Computed values

We ran HSE06 hybrid DFT on N on O's site next to Sr on Hf's site in monoclinic HfO2 [P21/c] (remark: N_O–Sr_Hf(0) has rearranged away from the named sites; the host may rearrange around N_O–Sr_Hf(0)) and found that its charge-state transition level (+2/0) referenced to the VBM is 1.91 eV, its charge-state transition level (+2/0) under the CBM is 3.78 eV, its charge-state transition level (0/-1) referenced to the VBM is 2.22 eV and its charge-state transition level (0/-1) under the CBM is 3.46 eV.
When a niobium vacancy defect in BaAlNbO5 [C2/c, monoclinic] is calculated with DD-RSH-CAM (remark: further charges may be stable), the charge-state transition level (+3/-1) referenced to the VBM is 2.76 eV, the charge-state transition level (+3/-1) under the CBM is 3.12 eV, the charge-state transition level (-1/-3) referenced to the VBM is 2.99 eV, the charge-state transition level (-1/-3) under the CBM is 2.89 eV, the charge-state transition level (-3/-5) referenced to the VBM is 4.15 eV and the charge-state transition level (-3/-5) under the CBM is 1.73 eV.
When a (100) slab of CrGeSbO6 [P42nm, tetragonal] (outermost layer 3 O, subsurface CrGeSb) is calculated with r²SCAN+U, the on-site magnetic moment μ of the outermost Cr atoms is 2.34 μ_B.
When Cl_{i} migration in gallium nitride (GaN) [P63mc, hexagonal] (wurtzite, charge state -1) is calculated with HSE06 hybrid DFT, the E_mig within the (0 0 1) plane is 1.11 eV.
We ran r²SCAN+rVV10 on a random substitutional alloy of Mo(Se0.75S0.25)2 [P63/mmc, hexagonal] and found that its formation energy from the elements is -0.81 eV per atom.
We ran r2SCAN meta-GGA on a (311) slab of Ba2CuF6 [Cmce, orthorhombic] (outermost layer F, subsurface 2 F) and found that its surface energy per unit area is 0.46 J/m2.
When the (110) surface of Y7ScO12 [C2/c] (ending in YO2 over Sc2O2, from the bulk band edges) is calculated with r2SCAN meta-GGA, the electron affinity is 1.12 eV.
We ran r2SCAN meta-GGA on the (111) surface of ZrOS [P213] (ending in 3 S over 3 Zr, from the bulk band edges) and found that its IP is 7.14 eV.
When the (100) surface of Mn3CoAl4 [P4/mmm] (ending in 4 Al over Mn3Co) is calculated with r2SCAN meta-GGA, the work function φ is 3.68 eV.
When silicon on the boron site in BaAl2O(BO3)2 [R32, rhombohedral] is calculated with r²SCAN with HSE06 band edges, the charge-state transition level (+1/0) referenced to the VBM is 3.21 eV, the charge-state transition level (+1/0) under the CBM is 3.17 eV, the charge-state transition level (0/-1) referenced to the VBM is 4.57 eV and the charge-state transition level (0/-1) under the CBM is 1.82 eV.
When a (10-11) slab of CdZr4(PO4)6 [R-3, rhombohedral] (outermost layer O, subsurface O, P, O, O and Zr) is calculated with r2SCAN meta-GGA, the calculated surface bandgap E_g is 3.27 eV.
When the (110) surface of rock-salt SrS [Fm-3m] (ending in half a plane of SrS over SrS, from the bulk band edges) is calculated with HSE06 hybrid DFT, the electron affinity is 1.78 eV.
When a sodium vacancy defect in Na5Hf2F13 [C2/m, monoclinic] (site 4i at 0.16 0 0.43) is calculated with HSE06 hybrid DFT (remark: further charges may be stable), the charge-state transition level (0/-1) referenced to the VBM is 1.14 eV and the charge-state transition level (0/-1) under the CBM is 7.88 eV.
When a (100) slab of barium tungstate (BaWO4) [P21/c, monoclinic] (outermost layer O, subsurface O, O, O and Ba2W2 and, on the other side, outermost layer O, subsurface 2 O) is calculated with r2SCAN meta-GGA, the average surface formation energy is 0.44 J/m2 and the average isotropic surface stress (positive = tensile) is 0.7 N/m.
When a (001) slab of EuRhGe3 [I4mm, tetragonal] (outermost layer a half-occupied layer of Eu, subsurface Ge) is calculated with r2SCAN meta-GGA, the work function φ is 3.08 eV.
When a (100) slab of lithium hydrogen sulfate (LiHSO4) [P21/c, monoclinic] (outermost layer H, subsurface O and S, from the bulk band edges) is calculated with HSE06 hybrid DFT, the IP is 8.30 eV.